Simulation summary

- SnZnSe2 in P-6m2: r²SCAN+rVV10+SOC effective mass of electrons 0.60 m_0
- CuCo in P-6m2, in the RhCo lattice: DFT (PBEsol) electronic density of states near the Fermi level (within about 0.2 eV) 1.165 states/eV per atom, average electron speed at the Fermi level 2.815 10⁵ m/s, DOS spin polarization near E_F -69.99 %, max. atomic spin moment m_s 1.764 Bohr magnetons
- bismuth telluroiodide (BiTeI), free-standing 2D crystal: WC+SOC reciprocal of the direction-averaged inverse hole effective mass 0.712 m_0
- NaVFeF7 in Cmcm: PBE+U lattice parameter a 6.413 Å, b lattice parameter 10.24 Å, cell parameter along the c axis 7.832 Å
- HfZrTiSe6, free-standing 2D crystal: DFT (PBEsol) ionisation energy 5.4 eV
- NaGdTe2 in Fd-3m: PBE+U lattice parameter a 12.77 Å
- CdZn2O3 in Cm, +2% uniaxial strain along [010]: HSE06@PBE calculated E_g 1.8 eV
- Li2SrNb2O7 in I4/mmm, ε_biax = +1% in the (001) plane: DFT (PBEsol) (001) out-of-plane strain -1.363 %